Calculated properties

DFT-r2SCAN gives the neutral nitrogen vacancy (site 3 of 8) in Al₃GaIn₄N₈ [Cm] (32 atoms/cell) a mean outward NN displacement Δr around the defect of 0.086 Å and a largest atomic shift in the host crystal of 0.338 Å.

DFT-r2SCAN predicts that the neutral silver vacancy in AgYSeTe [Cmm2] (32 atoms/cell) has a mean outward NN displacement Δr around the defect of -0.056 Å and a largest atomic shift in the host crystal of 0.352 Å.

DFT-r2SCAN gives the neutral tantalum vacancy in Al₄Co₂TaTi [Pmm2] (32 atoms/cell) a mean outward NN displacement Δr around the defect of -0.035 Å and a largest atomic shift in the host crystal of 0.172 Å.

DFT-r2SCAN predicts that neutral silver on the aluminum site in Al₂AgZr₂ [P4/mbm] (40 atoms/cell) has a mean outward NN displacement Δr around the defect of 0.037 Å and a largest atomic shift in the host crystal of 0.093 Å.

DFT-r2SCAN gives the neutral nitrogen vacancy in AlMo₂N [P6₃/mmc] (32 atoms/cell) a mean outward NN displacement Δr around the defect of -0.112 Å and a largest atomic shift in the host crystal of 0.119 Å.

DFT-r2SCAN gives the neutral sulfur vacancy (site 7 of 7) in Zn₄Mg₃S₇ [Cm] (42 atoms/cell) a mean outward NN displacement Δr around the defect of -0.298 Å and a largest atomic shift in the host crystal of 0.537 Å.

DFT-r2SCAN gives a neutral Al-on-As antisite (next to 3 Al and 1 Ga) in Ga3Al2P2As3 [Cm] (30-atom cell) a mean outward NN displacement Δr around the defect of 0.098 Å and a largest atomic shift in the host crystal of 0.152 Å.

DFT-r2SCAN predicts that the neutral iron vacancy in Fe₂LuSi₂ [I4/mmm] (25 atoms/cell) (remark: doubtful) has a mean outward NN displacement Δr around the defect of -0.236 Å and a largest atomic shift in the host crystal of 0.238 Å.

DFT-r2SCAN predicts that a neutral Sn vacancy (next to 1 Ge and 3 Sn) in Sn2GeSi [P63mc] (32-atom cell) has a mean outward NN displacement Δr around the defect of -0.515 Å and a largest atomic shift in the host crystal of 0.578 Å.

DFT-r2SCAN predicts that the neutral zinc vacancy in ZnSc₂Y [P4mm] (32 atoms/cell) has a mean outward NN displacement Δr around the defect of -0.014 Å and a largest atomic shift in the host crystal of 0.089 Å.

r2SCAN+D3(BJ) gives a neutral W vacancy (site 1 of 2) in TaW2MoSe8 [Cm] (24-atom cell) a mean outward NN displacement Δr around the defect of 0.041 Å and a largest atomic shift in the host crystal of 0.482 Å.

DFT-PBEsol predicts that a neutral Pt-on-Fe antisite (site 2 of 3) in Fe5Pt4Pd [C2/m] (30-atom cell) has a mean outward NN displacement Δr around the defect of 0.029 Å and a largest atomic shift in the host crystal of 0.063 Å.

DFT-r2SCAN gives the neutral gallium vacancy in GaNaAs [C2/m] (36 atoms/cell) a mean outward NN displacement Δr around the defect of 0.167 Å and a largest atomic shift in the host crystal of 0.414 Å.

DFT-r2SCAN predicts that the neutral titanium vacancy in Al₆Ti [C2/m] (56 atoms/cell) has a mean outward NN displacement Δr around the defect of 0.000 Å and a largest atomic shift in the host crystal of 0.067 Å.

DFT-PBEsol predicts that a neutral Al vacancy (next to 6 Al and 6 Ta) in TaCrAlC [P-6m2] (32-atom cell) has a mean outward NN displacement Δr around the defect of -0.012 Å and a largest atomic shift in the host crystal of 0.076 Å.

DFT-r2SCAN gives neutral titanium on the gallium site in Ga₂TiMg [P4/mmm] (32 atoms/cell) a mean outward NN displacement Δr around the defect of -0.010 Å and a largest atomic shift in the host crystal of 0.106 Å.

DFT-r2SCAN gives a neutral Ni vacancy (3-fold site) in Ti4NbNi3Ge4 [Pm] (24-atom cell) a mean outward NN displacement Δr around the defect of 0.000 Å and a largest atomic shift in the host crystal of 0.101 Å.

DFT-r2SCAN predicts that the neutral actinium vacancy in Ac₂MgO₄ [I4/mmm] (35 atoms/cell) has a mean outward NN displacement Δr around the defect of 0.236 Å and a largest atomic shift in the host crystal of 0.317 Å.

r2SCAN+D3(BJ) predicts that the neutral selenium vacancy (site 2 of 4) in Bi₄InSe₇ [P3̄m1] (36 atoms/cell) has a mean outward NN displacement Δr around the defect of -0.302 Å and a largest atomic shift in the host crystal of 0.305 Å.

DFT-r2SCAN predicts that a neutral Sb-on-In antisite in InAu2Sb [P-6m2] (32-atom cell) has a mean outward NN displacement Δr around the defect of 0.021 Å and a largest atomic shift in the host crystal of 0.032 Å.

DFT-PBEsol gives a neutral Sn vacancy in InGa2Sn [P4/nmm] (32-atom cell) a mean outward NN displacement Δr around the defect of -0.173 Å and a largest atomic shift in the host crystal of 0.669 Å.

DFT-r2SCAN gives the neutral silicon vacancy (site 3 of 4) in SnGeSi₄ [P3̄m1] (36 atoms/cell) a mean outward NN displacement Δr around the defect of -0.438 Å and a largest atomic shift in the host crystal of 1.140 Å.

DFT-r2SCAN predicts that a neutral Y vacancy in Y2C electride [R-3m] (36-atom cell) has a mean outward NN displacement Δr around the defect of 0.294 Å and a largest atomic shift in the host crystal of 0.319 Å.

DFT-PBEsol predicts that a neutral Hf-on-Mg antisite in MgHfFe4 [F-43m] (24-atom cell) has a mean outward NN displacement Δr around the defect of 0.010 Å and a largest atomic shift in the host crystal of 0.049 Å.